We ran DFT-r2SCAN on As substituting for C (next to 4 Ta) in TaSiC2 in P3m1 (1 in 16) (remark: doubtful: it includes the strain energy of another functional's geometry) and found that its substitution energy is 1.98 eV. When Mo substituting for Ti in rock-salt TiN in Fm-3m (1 in 16) is calculated with DFT (LDA) (remark: doubtful), the substitution energy is 3.16 eV. We ran DFT-r2SCAN on Cu substituting for Au in TiAu4 in C2/m (1 in 24) (remark: doubtful: it includes the strain energy of another functional's geometry) and found that its substitution energy is 0.17 eV. We ran PET-OMat-S (machine-learned potential) on Bi substituting for Si in fluorite-type CoSi2 in Fm-3m (1 in 16) and found that its substitution energy is 2.98 eV. When C substituting for N in w-boron nitride in P63mc (1 in 24) is calculated with DFT-PBEsol, the substitution energy is 4.73 eV. We ran r2SCAN+D3(BJ) on Cl substituting for S (next to 1 Ti and 2 Zr) in ZrTiS2Se2 in Pm (1 in 8) and found that its substitution energy is -0.47 eV. We ran DFT (LDA) on Sb substituting for Te (3-fold site) in a sheet of GeBi2Te4 (1 in 16) (remark: doubtful: it includes the strain energy of another functional's geometry) and found that its substitution energy is 1.12 eV. When In substituting for Si (site 2 of 2) in LaSi2NbO8 in I-4m2 (1 in 6) is calculated with PET-OMat-S (machine-learned potential), the substitution energy is 6.42 eV. When Rb substituting for Ba in BaAl4 in I4/mmm (1 in 5) is calculated with DFT-PBEsol, the substitution energy is 1.76 eV. When As substituting for Si in tantalum disilicide in P3212 (1 in 18) is calculated with DFT-r2SCAN, the substitution energy is 0.59 eV. When Pb substituting for Tl in CsTlClBr in P4mm (1 in 8) is calculated with DFT (LDA) (remark: doubtful), the substitution energy is 1.44 eV. When Te substituting for Sb (site 2 of 4) in ordered In0.25Ga0.75Sb in R3m (1 in 16) is calculated with DFT-PBEsol (remark: doubtful: it includes the strain energy of another functional's geometry), the substitution energy is 0.04 eV. We ran MACE-MPA-0 (machine-learned potential) on V substituting for W in WAl4 in I4/m (1 in 5) and found that its substitution energy is 0.02 eV. We ran PET-MAD-S 1.6 (machine-learned potential) on Cl substituting for Te in CdI2-type zirconium ditelluride (1 in 18) (remark: doubtful: it includes the strain energy of another functional's geometry) and found that its substitution energy is -1.45 eV. When Ag substituting for Cd in ordered CdAs0.5P1.5 in C2 (1 in 8) is calculated with DFT (LDA) (remark: doubtful: it includes the strain energy of another functional's geometry), the substitution energy is 0.91 eV. When Br substituting for Se in HfSSe in P3m1 (1 in 9) is calculated with SevenNet-0+D3(BJ) (machine-learned potential), the substitution energy is -0.57 eV. When Si substituting for As in In4AlGaP4As2 in P2 (1 in 4) is calculated with revPBE (remark: doubtful: it includes the strain energy of another functional's geometry), the substitution energy is 1.45 eV. When N substituting for C (site 3 of 4) in VSi3C4 in P3m1 (1 in 16) is calculated with DFT-PBEsol, the substitution energy is -1.28 eV. We ran DFT (LDA) on O substituting for N (site 2 of 2) in Hf2TiN3 in C2/m (1 in 15) (remark: doubtful: it includes the strain energy of another functional's geometry) and found that its substitution energy is -0.94 eV. When Mg substituting for Cu in delafossite YCuO2 in R-3m (1 in 7) is calculated with DFT-PBEsol, the substitution energy is -0.90 eV. When Ge substituting for Al in Ga2AlAs3 in I-4m2 (1 in 5) is calculated with DFT-PBE, the substitution energy is 1.61 eV. When Nb substituting for Ge (site 2 of 2) in ZrGe3O8 in Immm (1 in 6) is calculated with SevenNet-l3i5+D3(BJ) (machine-learned potential), the substitution energy is -2.22 eV. We ran PW91 on Au substituting for Mg (site 3 of 3) in Mg5ZnO6 in Cmmm (1 in 20) (remark: doubtful: it includes the strain energy of another functional's geometry) and found that its substitution energy is 7.75 eV. When P substituting for C (next to 3 Hf and 3 Zr) in Hf2ZrC3 in P-3m1 (1 in 12) is calculated with DFT-r2SCAN, the substitution energy is 0.45 eV. When P substituting for Se (next to 1 Sn and 2 Ti) in TiSnSe4 in P2/m (1 in 16) is calculated with PET-OMat-S (machine-learned potential) (remark: doubtful: it includes the strain energy of another functional's geometry), the substitution energy is 1.32 eV. When I substituting for Se in a sheet of GeSSe (1 in 12) is calculated with DFT-PBE (remark: doubtful), the substitution energy is -0.57 eV. We ran DFT-PBEsol on P substituting for Ge in Si4C3Ge in Amm2 (1 in 4) and found that its substitution energy is -1.50 eV. When B substituting for Si (site 1 of 4) in Sn2Si4C5Ge in Cm (1 in 12) is calculated with PBEsol+D3(BJ) (remark: doubtful: it includes the strain energy of another functional's geometry), the substitution energy is 0.34 eV. When vanadium substituting for Zr in zirconium trichloride in P63/mcm (1 in 6) is calculated with PBE+D3(BJ), the substitution energy is 1.44 eV. We ran DFT-PBEsol on Al substituting for Si in ordered Ge0.8Si0.2 in R-3m (1 in 14) (remark: doubtful) and found that its substitution energy is 0.13 eV. When Sb substituting for Te (next to 3 Hg and 1 Zn) in ordered Cd0.5Hg0.25Zn0.25Te in P3m1 (1 in 16) is calculated with DFT-PBEsol, the substitution energy is 0.92 eV. We ran PET-OMat-S (machine-learned potential) on P substituting for Te (site 3 of 3) in BiSb3Se3Te3 in Cm (1 in 9) (remark: doubtful: it includes the strain energy of another functional's geometry) and found that its substitution energy is 0.90 eV.